{"formula": "SiS2", "sg": "I4122", "xc": "HSE06+D3", "computed VBM–CBM gap [eV]": 2.76}
{"formula": "orthorhombic LaScSe3", "sg": "#62", "xc": "r²SCANh", "computed VBM–CBM gap [eV]": 1.20}